DFT results

Compound  Symmetry  Case  Functional  Result
Mg3CrN4  Pmn21  electrons  HSE06 + spin-orbit coupling  Seebeck coefficient α for a doping density of 1e+18/cm³ at 300 K -720 uV/K; Seebeck coefficient α for a doping density of 1e+19/cm³ at 300 K -522 uV/K; Seebeck coefficient α for a doping density of 1e+20/cm³ at 300 K -326 uV/K; Seebeck coefficient α for a doping density of 1e+21/cm³ at 300 K -143 uV/K
Nd2TiO5  Pnma  at 600 K  r2SCAN meta-GGA  κL ∥ a (within one 100 nm grain) 1.8 W/m-K; single-grain lattice thermal conductivity κl (b axis, 100 nm grain) 3.4 W/m-K; lattice contribution to the thermal conductivity along c within one grain of size 100 nm 1.8 W/m-K